Simulation summary

Formula	System	Theory	Remark	log10 γ (reaction probability per gas-phase collision with the surface, no blocking by the layer, 300 °C)
CH3CH2I(ads) → C2H5(ads) + I(ads) on Ru(0001) at a PF3 precoverage of 2.9 nm⁻²	lateral cell area: 1.02 nm²	harmonic transition-state theory on r²SCAN+rVV10//rev-vdW-DF2	the same calculation in rev-vdW-DF2 missed its lab check on clean surfaces' barriers; any barrier to entering the layer is left out	0.0
CH3CH2I(ads) → C2H5(ads) + I(ads) on Mo(110) at a PF3 precoverage of 3.6 nm⁻²	lateral cell area: 1.12 nm²	harmonic transition-state theory on r²SCAN+rVV10//rev-vdW-DF2	the same calculation in rev-vdW-DF2 missed its lab check on clean surfaces' barriers; any barrier to entering the layer is left out; further bonds break past the saddle	0.0